Computed values

Task: estimate the PET-OMat-S (machine-learned potential) result for W4IrPt3 (space group Fmm2) (+1.6% uniaxial strain along [010]).
Answer: energy relative to the unstrained cell 6.065 meV/atom and uniaxial stress, positive in tension 7.755 GPa

Q: What does PBEsol+SOC give for MnNi5Ga4 (space group P4/mmm) (at 10 GPa)?
A: The density of states within about 0.2 eV of the Fermi level is 0.514 states/eV per atom, the largest spin moment on one atom is 3.373 μB and the largest orbital moment on one atom, in size is 0.020 μB.

Q: What does PET-OMAD-S (machine-learned potential) give for Ga8B4AsPSb10 (space group Cm, No. 8) (remark: without LO-TO splitting)?
A: The highest zone-center phonon frequency is 561 cm-1.

Task: estimate the PBEsol result for FeGaO3 (gallium ferrite) (space group P6_3/mmc, No. 194) (magnetic configuration: parallel).
Answer: volume 10.5 Å³/atom

Task: estimate the MACE-MPA-0 (machine-learned potential) result for Sn2Cr3S8 (space group C2/m, No. 12) (remark: without LO-TO splitting).
Answer: highest zone-center phonon frequency 293 cm-1

Task: estimate the PBEsol result for USi3 (uranium trisilicide) (space group Pm-3m, No. 221) ((001) biaxial strain, ε∥ = +1.5%, ε⊥ = 0) (remark: without LO-TO splitting).
Answer: highest zone-center phonon frequency 313 cm-1

Q: What does PET-OMat-S (machine-learned potential) give for Os5Ir (space group Amm2, No. 38)?
A: The formation energy is -0.01 eV/atom.

Task: estimate the PBEsol result for TiNb (space group Pmm2, No. 25).
Answer: bulk modulus 144 GPa